1. H-covered Si0.5Ge0.5(001)-(2×1) under −2.0% epitaxial strain, commensurate with Si, reaction H* + H* → H2(g) (recombinative desorption) at the two atoms of one dimer (Si-H and Si-H), surface cell area 2.36 nm²: transition-state theory on rev-vdW-DF2//r2SCAN+rVV10 (remark: r2SCAN+rVV10 missed its lab check on barriers; one random arrangement of the alloy) log10 of k in 1/s for the activated step at a temperature of 400 °C -4.6, log10 of k in 1/s for the activated step at a temperature of 600 °C -0.4, log10 of k in 1/s for the activated step at a temperature of 800 °C 2.2, log10 of k in 1/s for the activated step at a temperature of 1000 °C 4.0
2. H-terminated Si(110) (one H per surface Si atom), etch step (*Si)(*SiH)SiF2 + HF(g) + HF(g) → (*SiH)SiF3 + *SiH + HF(g) (HF breaking the Si-Si back bond, with a second HF as the proton's relay; once the site has reacted with 1 HF), 1.25 nm² supercell: transition-state theory on r2SCAN+rVV10 (remark: this method missed its lab check on barriers; a higher saddle may lie on the way) log10 of the rate constant in s⁻¹ for reaction from the adsorbed state at 25 °C -8.4, log10 of the rate constant in s⁻¹ for reaction from the adsorbed state at 250 °C 0.5, log10 of the rate constant in s⁻¹ for reaction from the adsorbed state at 600 °C 5.2
3. α-cristobalite SiO2(101) with 4.9 single silanols per nm², reaction O-SiMe3* + BCl3 → O-BCl2* + SiMe3Cl (inhibitor's displacement; following O-H* + SiMe3(NMe2) → O-SiMe3* + HNMe2; the grafted Si is bonded to one O of the surface), 1.63 nm² cell: transition-state theory on r2SCAN+rVV10 (remark: not checked against measurements) log10 of the rate constant in s⁻¹ from the adsorbed state at 300 °C -4.5, log10 of the rate constant in s⁻¹ from the adsorbed state at 400 °C -2.2